reaction Ni(CH2CHCH2)(Cp)* → Ni(CH2CHCH2)* + (Cp)* on Ni/Si-terminated NiSi(111) precovered with 2.6 N(CH3)2 per nm², supercell area of 1.16 nm² by harmonic transition-state theory on rev-vdW-DF2 (remark: this method missed its lab check on clean surfaces' barriers; the layer rearranges into a higher form than its reference, and a lower one may exist; the barrier may be too high, as the path starts above the reactants' lowest state; may be too fast, as any rise to the separated fragments isn't counted) → log10 of the forward rate constant in s⁻¹ (200 °C) 4.6, log10 of the forward rate constant in s⁻¹ (300 °C) 6.0, log10 of the forward rate constant in s⁻¹ (400 °C) 7.0
bare CoSi2(111), ending in a Si-Co-Si trilayer, ordered monolayer of the phosphonic acid C6H7O3P (R-PO(OH)2 → RPO3H* + ½ H2, R = phenyl), packing density 3.28 molecules/nm², 2 per supercell by BEEF-vdW on rev-vdW-DF2 geometries (remark: not checked against measurements; a proton has passed between the heads, so the equation gives their average form) → reaction energy per molecule (from the uncoated surface and the gas, negative if favourable) -1.91 eV